First-principles data

We ran r2SCAN on a CoCrTi2(110) slab (P4/mmm) (10.4 Å thick) (remark: doubtful) and found that its workfunction is 4.3 eV.

We ran TASK on a CuAgMg(100) slab (P4/nmm) (7.6 Å thick) and found that its workfunction is 3.5 eV.

We ran PBEsol on a VTiC2(11-20) slab (P6_3/mmc) (7.4 Å thick) and found that its workfunction is 3.9 eV.

When a (10-10) film of AlCu2Ba (film thickness ~7 Å, plane indexed on the ordered lattice, Au replacing the outermost Cu atoms) is calculated with LDA, the workfunction is 3.6 eV.

We ran PBEsol on substitutional In on the Pd site in a sheet of PdGeS3 (on 1 of 4 sublattice sites) (remark: doubtful) and found that its workfunction is 5.0 eV.

When an Al2Ca3Si2(010) slab (Immm) (11.1 Å thick) is calculated with r2SCAN+rVV10, the workfunction is 3.5 eV.

When a RhMg2Ca8(001) slab (C2/m) (20.1 Å thick) is calculated with r2SCAN+SOC, the workfunction is 2.9 eV.

We ran HSE06 on an AgAu2RhMg4(11-20) slab (R-3m) (11.3 Å thick) and found that its workfunction is 4.1 eV.

When a Pd2Mo(110) slab (Cmcm) (8.3 Å thick) is calculated with SOGGA, the workfunction is 4.2 eV.

When the (100) surface of VRu4Ge3 (I4/mmm) (6.3 Å film) is calculated with r2SCAN, the workfunction is 4.8 eV.

When a (001) film of Al2MnGe (film thickness ~8 Å, plane indexed on the ordered lattice, Ga replacing the outermost Al atoms) is calculated with BEEF-vdW, the workfunction is 4.5 eV.

We ran OFR2 on a (0001) film of Pt2In3 (about 11 Å thick, with Zn for the outermost In) and found that its workfunction is 4.6 eV.

When a Mn2Ti7(001) slab (C2/m) (17.9 Å thick) is calculated with LDA, the workfunction is 3.5 eV.

We ran HISS on a TcCs2Br4I2(100) slab (I4/mmm) (3.9 Å thick) and found that its workfunction is 6.1 eV.

When an Au5Ni(100) slab (C2/m) (17.5 Å thick) is calculated with PBEsol, the workfunction is 5.1 eV.

When a NiRhP(100) slab (P4/nmm) (8.7 Å thick) is calculated with r2SCAN, the workfunction is 5.0 eV.

When a Ni2Pt2CoMn(001) slab (P2/m) (12.7 Å thick) is calculated with r2SCAN, the workfunction is 4.9 eV.

When an InZn2AgSr(100) slab (Imm2) (8.7 Å thick) is calculated with PBEsol, the workfunction is 3.4 eV.

We ran vdW-DF2 on a neutral As-on-S antisite (next to 1 S) in a sheet of AsS2 (30-atom cell) (remark: doubtful) and found that its workfunction is 5.6 eV.

When a BiPd2Sr(100) slab (Pna2_1) (11.6 Å thick) is calculated with MS1, the workfunction is 2.7 eV.

We ran PBEsol on an In2IrLa(001) slab (Cmcm) (4.1 Å thick) and found that its workfunction is 3.8 eV.

When a (0001) film of Zn3Au3Ca (film thickness ~10 Å, plane indexed on the ordered lattice, La replacing the outermost Ca atoms) is calculated with HSE06, the workfunction is 3.1 eV.

When a Zn4AgAu2(10-11) slab (R-3m) (3.7 Å thick) is calculated with HSEsol, the workfunction is 3.8 eV.

We ran BEEF-vdW on an AlAuTa2(110) slab (P4/mmm) (8.1 Å thick) and found that its workfunction is 4.3 eV.

When an Ir2BaB2(101) slab (I4/mmm) (3.7 Å thick) is calculated with r2SCAN, the workfunction is 4.3 eV.

When a Rh5HfY4(110) slab (P4/mmm) (7.0 Å thick) is calculated with HSE06, the workfunction is 3.7 eV.

We ran PBEsol on a Nb3Ge2(100) slab (P4/mbm) (3.4 Å thick) and found that its workfunction is 4.4 eV.

When an In2Pd2Sc(0001) slab (P-3m1) (5.5 Å thick) is calculated with MS-PBEl, the workfunction is 4.2 eV.

When the (001) surface of SrIrIn2 (Cmcm) (16.1 Å film) is calculated with SCAN+rVV10, the workfunction is 3.9 eV.

We ran rev-vdW-DF2 on a Sn3Ge5C2(010) slab (Imm2) (7.7 Å thick) and found that its workfunction is 4.3 eV.

When a simple cubic polonium(311) slab (11.9 Å thick) is calculated with r2SCAN, the workfunction is 4.7 eV.

We ran SG4 on a Sn2AuNi2Sb2(10-11) slab (R-3m) (7.3 Å thick) and found that its workfunction is 4.2 eV.